{"compound": "In5PdBa", "space_group": "No. 123", "method": "r2SCAN", "electrons per atom (filled shells, In 5p)": 2.0, "band centre from the Fermi level (filled shells, In 5p) [eV]": -2.66}
{"compound": "TaRuPdPt", "space_group": "Pmmm", "method": "r2SCAN", "mean Bader basin volume (Ta) [Å³]": 12.3, "mean Bader basin volume (Ru) [Å³]": 15.3, "mean Bader basin volume (Pd) [Å³]": 14.8, "mean Bader basin volume (Pt) [Å³]": 17.6}
{"compound": "beta-trilead bis(orthophosphate)", "space_group": "No. 166", "method": "HSE06", "theoretical least direct gap [eV]": 4.78, "theoretical band gap with spin-orbit coupling [eV]": 4.14, "theoretical least direct gap with spin-orbit coupling [eV]": 4.33}
{"compound": "VCs2I6", "space_group": "No. 166", "method": "r2SCAN+U+rVV10", "formation energy [eV per atom]": -1.05}
{"compound": "Mn2Li2As2H", "space_group": "No. 139", "method": "r2SCAN", "mean Bader basin volume (Li) [Å³]": 3.8, "mean Bader basin volume (Mn) [Å³]": 11.6, "mean Bader basin volume (As) [Å³]": 32.4, "mean Bader basin volume (H) [Å³]": 6.2}
{"compound": "ordered VIrGe0.5Si0.5", "space_group": "No. 6", "method": "r2SCAN", "electrons per atom (filled shells, V 3d)": 3.8, "band centre from the valence band top (filled shells, V 3d) [eV]": -1.75, "electrons per atom (filled shells, Ir 5d)": 8.0, "band centre from the valence band top (filled shells, Ir 5d) [eV]": -3.49, "electrons per atom (filled shells, Ge 4s)": 1.4, "band centre from the valence band top (filled shells, Ge 4s) [eV]": -9.06}
{"compound": "TcRaF6", "space_group": "No. 166", "method": "r2SCAN", "field gradient Vzz (F) [×10²¹ V/m²]": 9.20, "field gradient's asymmetry (F)": 0.36}
{"compound": "Pd3Y2", "space_group": "No. 71", "method": "r2SCAN", "width of hyperbolic range [eV]": 0.00, "mean interband ε2 from 800 to 2500 nm": 26}